We ran PBEsol on NaInI$_{2}$O$_{6}$ in Pc and found that its CBM effective mass is 1.06 mₑ.
When beta-GaSe in P63/mmc (at 0.5 GPa) is calculated with PBE+D3(BJ), the CBM effective mass is 0.11 mₑ. Experimentally, GaSe (hexagonal, P63/mmc) at ambient pressure has an electron mass of 1.6 m_e (along c).
When thiogallate-type CdAl$_{2}$S$_{4}$ (under 6 GPa pressure) is calculated with PBEsol, the CBM effective mass is 0.30 mₑ.
We ran PBE on Sr$_{4}$ZrO$_{6}$ in R$\bar{3}$c (remark: doubtful) and found that its CBM effective mass is 1.44 mₑ.
We ran r2SCAN on ordered Na$_{0.5}$Li$_{0.5}$Se in P$\bar{6}$m2 and found that its CBM effective mass is 0.31 mₑ.
When HfGe$_{3}$O$_{8}$ in P2 is calculated with SCAN, the CBM effective mass is 0.34 mₑ.
We ran PBE on MgSnSiO$_{5}$ in Amm2 (under uniaxial strain of +1.6% in the [001] direction) and found that its CBM effective mass is 0.34 mₑ.
When zinc-blende GaN in F$\bar{4}$3m (under uniaxial strain of +0.75% in the [001] direction) is calculated with r2SCAN+D3(BJ), the CBM effective mass is 0.17 mₑ. In the lab, unstrained GaN (zincblende, F-43m) shows an electron mass of 0.15 m_e.
We ran PBE on InGaO3 in Cm (+3.6% biaxial strain in the (001) plane) and found that its CBM effective mass is 0.17 mₑ.
When 3C-SiC is calculated with LDA, the CBM effective mass is 0.29 mₑ. In the lab, it shows an electron mass of 0.345 m_e (cubic, average mass at X valley).
We ran LDA on PbMgS$_{2}$ in R3m (under 6 GPa pressure) and found that its CBM effective mass is 0.46 mₑ.
When orthorhombic tridymite (SiO$_{2}$) in C222$_{1}$ (under uniaxial strain of +2% in the [010] direction) is calculated with PBE, the CBM effective mass is 0.56 mₑ. In the lab, SiO2 (amorphous) shows an electron mass of 0.5 m_e (film, tunnelling effective mass, thermally grown thin oxide, Fowler-Nordheim tunnelling).